DFT results

| Crystal | System | Functional | Remark | Isotropic ⁶⁹Ga hyperfine coupling a [MHz] | Axial ⁶⁹Ga hyperfine coupling b (A∥ = a + 2b) [MHz] |
|---|---|---|---|---|---|
| wurtzite GaN | indium–manganese complex (In_Ga–Mn_Ga), charge +1, spin 3/2, about C1 symmetry, nucleus: Ga with 4 N at 1.92 to 1.95 Å, 3.26 Å from the atom with the most spin | DFT-HSE06 | the isotropic part lacks core polarization | 26.1 | 1.96 |
| beta-gallia | Tc-on-Ga substitution, charge +2, spin 1, on the Ga site with 6 O at a mean 2.00 Å, about C1 symmetry, nucleus: Ga with 4 O at 1.81 to 1.93 Å, 3.4 Å from the atom with the most spin | r2SCAN on HSE06 geometries | the isotropic part lacks core polarization; in a test radical the isotropic part was over 25% off the all-electron value | 32.0 | 2.33 |